First-principles data

| Formula | System | Method | Remark | Result |
|---|---|---|---|---|
| V2AlC/O-terminated diamond (111) contact | - | r2SCAN with HSE06 band edges | this method failed its lab check | Φ_Bn 3.13 eV; Φ_Bp 2.17 eV |
| HfAl3/GaN (000-1) contact | - | r2SCAN with HSE06 band edges | this method failed its lab check | Φ_Bn 0.42 eV; Φ_Bp 2.73 eV |
| P2_1/c SrNb2O6 (010) on I-42d CuAlSe2 (110) | - | r2SCAN+rVV10 with HSE06 band edges | - | VBM of SrNb2O6 relative to CuAlSe2 -2.86 eV; CBM of SrNb2O6 relative to CuAlSe2 -0.66 eV |
| Fm-3m HfN(100) on F-43m CdTe(110) | - | r2SCAN+rVV10 | - | shortest distance across the interface 2.89 Å; interface dipole Δ -2.68 eV |
| Fm-3m Rh2P(100) on Fm-3m NbN(100) | - | r2SCAN+rVV10 | - | work per unit area to separate the interface into two free surfaces 3.44 J/m2; shortest distance across the interface 2.23 Å; contact potential V_c 1.29 eV |
| Ag (111)/Nb2O5 (111) (B-type pentoxide structure) | - | r2SCAN+rVV10 with HSE06 band edges | - | Φ_Bn 0.58 eV |
| Al0.6875In0.3125P/Zn0.25Mg0.75S0.875Te0.125, pseudomorphic on Ge(110) | - | HSE06 with spin–orbit coupling | this method failed a lab check: barrier for electrons | CBM of Zn0.25Mg0.75S0.875Te0.125 relative to Al0.6875In0.3125P 0.224 eV |
| interstitial Br at the Si0.75Ge0.25/Si(110) interface | incorporated dose: 1.19x10^14 at/cm2 | HSE06 | another sort of site lies lower; the alloy is an ordered stand-in | ΔE (main interface site → interstitial site in Si interior) 0.09 eV; energy difference ΔE for Ge-site substitution in the first Si0.75Ge0.25 atomic layer, measured from the main interface site -0.10 eV; interfacial interstitial energy relative to the main interface site 0.00 eV; energy of the interstitial configuration in the interior of the Si0.75Ge0.25 layer, measured from the primary interface site -0.01 eV |
| P-3m1 Pr2O2Se (0001) on I4/mmm Ba2HfS4 (001) | - | r2SCAN+rVV10 with HSE06 band edges | 4f levels left out | VBM of Pr2O2Se relative to Ba2HfS4 0.31 eV; CBM of Pr2O2Se relative to Ba2HfS4 1.69 eV |
| I4_1/amd YSi2 (101) deposited on I4_1/a HfGeO4 (103) | - | r2SCAN+rVV10 | this method failed a lab check: work of separation | work per unit area to separate the interface into two free surfaces 2.57 J/m2 |
| YSe on ZnO(000-1) | - | r²SCAN | - | interfacial energy -3.65 J/m2 |
| interface between AlRu and amorphous HfO2 | - | r2SCAN with HSE06 band edges | a learned potential made the glass; doubtful | Φ_Bp 4.073 eV |